DFT results

Formula  Space group  Theory  Result
triclinic K(O2)4  No. 1  r²SCAN+rVV10  number of 3p electrons per potassium atom in filled states 6.0; occupied K 3p band center relative to the valence band maximum -13.82 eV; number of 2p electrons per oxygen atom in filled states 3.9; occupied O 2p band center relative to the valence band maximum -6.29 eV
monoclinic La3PtIn  No. 11  r2SCAN  number of 5s electrons per indium atom in filled states 1.2; normalized first moment of the occupied In 5s projected density of states about EF -5.24 eV; number of 5p electrons per indium atom in filled states 2.1; normalized first moment of the occupied In 5p projected density of states about EF -1.50 eV
monoclinic TlAg2ICl2  No. 11  r²SCAN+rVV10  number of 6s electrons per thallium atom in filled states 2.0; occupied Tl 6s band center relative to the valence band maximum -3.45 eV; number of 6p electrons per thallium atom in filled states 0.8; number of 4d electrons per silver atom in filled states 9.9; occupied Ag 4d band center relative to the valence band maximum -2.75 eV; number of 5p electrons per iodine atom in filled states 5.3
Rh2CrSi  I4/mmm  r2SCAN  number of 4d electrons per rhodium atom in filled states 8.3; normalized first moment of the occupied Rh 4d projected density of states about EF -3.35 eV; number of 3d electrons per chromium atom in filled states 4.9; normalized first moment of the occupied Cr 3d projected density of states about EF -2.38 eV; number of 3p electrons per silicon atom in filled states 2.8; normalized first moment of the occupied Si 3p projected density of states about EF -4.69 eV
tetragonal Ba2LaMg  No. 99  r2SCAN  number of 5p electrons per barium atom in filled states 6.0; normalized first moment of the occupied Ba 5p projected density of states about EF -14.48 eV; number of 5d electrons per lanthanum atom in filled states 2.9; normalized first moment of the occupied La 5d projected density of states about EF -0.77 eV; number of 4f electrons per lanthanum atom in filled states 0.1; normalized first moment of the occupied La 4f projected density of states about EF -0.48 eV
hexagonal Rb6CrP4  No. 186  r²SCAN+rVV10  number of 4p electrons per rubidium atom in filled states 6.0; occupied Rb 4p band center relative to the valence band maximum -12.20 eV; number of 3d electrons per chromium atom in filled states 5.1; occupied Cr 3d band center relative to the valence band maximum -2.23 eV; number of 3p electrons per phosphorus atom in filled states 4.3; occupied P 3p band center relative to the valence band maximum -1.55 eV
orthorhombic AgGa3Al  No. 51  r2SCAN  number of 4d electrons per silver atom in filled states 9.7; normalized first moment of the occupied Ag 4d projected density of states about EF -5.30 eV; number of 4s electrons per gallium atom in filled states 1.2; normalized first moment of the occupied Ga 4s projected density of states about EF -6.08 eV; number of 4p electrons per gallium atom in filled states 2.1; normalized first moment of the occupied Ga 4p projected density of states about EF -3.79 eV
tetragonal SrMgAuSn2  No. 119  r2SCAN  number of 5d electrons per gold atom in filled states 9.7; normalized first moment of the occupied Au 5d projected density of states about EF -4.83 eV; number of 5s electrons per tin atom in filled states 1.6; normalized first moment of the occupied Sn 5s projected density of states about EF -7.70 eV; number of 5p electrons per tin atom in filled states 3.6; normalized first moment of the occupied Sn 5p projected density of states about EF -2.63 eV